Simulation summary

DFT-PBEsol predicts that Y3Co2Sn3 intermetallic (space group No. 12) (under biaxial strain of -2.25% in the (001) plane) has a density of electronic states g(E) within roughly 0.2 eV on either side of the Fermi level of 0.673 states/eV per atom, a strain energy per atom of 13.08 meV atom⁻¹ and a mean in-plane normal stress in the tension-positive convention of -4.357 GPa.
hybrid DFT (HSE06) predicts that CuGa4MnSe8 (copper gallium manganese selenide) (space group No. 160) has a volume per atom of 21.7 Å³/atom.